{"compound": "Si dangling bond (backed by two Si and one O) with added CH3 near the interface of SiO2 on Si0.75Ge0.25(001) strained to Si", "system": "d_int = 0.8 Å (in Si0.75Ge0.25, from interface #2)", "method": "r2SCAN meta-GGA", "remark": "one site in one model; the site was built around H, so may be tight; a lower structure may be missing; its depth differs with its charge; not checked against measurements", "binding energy (positive if bound) relative to a free CH3 radical (charge 0 before and after) [eV]": 1.83, "binding energy (positive if bound) relative to a free CH3 radical (Fermi level at the VBM of Si0.75Ge0.25) [eV]": 1.77, "binding energy (positive if bound) relative to a free CH3 radical (Fermi level at mid-gap of Si0.75Ge0.25) [eV]": 1.83, "binding energy (positive if bound) relative to a free CH3 radical (Fermi level at the CBM of Si0.75Ge0.25) [eV]": 1.83}